Calculated properties

Q: What does HSE06 hybrid DFT give for the (001) face of NaAsF6 (space group Fm-3m) (slab thickness = 8.1 Å)?
A: The theoretical direct band gap is 7.719 eV.

Task: estimate the PBE+D3(BJ) result for the (11-20) face of wurtzite ZnS (slab thickness = 5.7 Å).
Answer: theoretical direct band gap 2.868 eV
Measurements on bulk ZnS (2H, P63mc) find a band gap of 3.91 eV (2 K, gap at Gamma).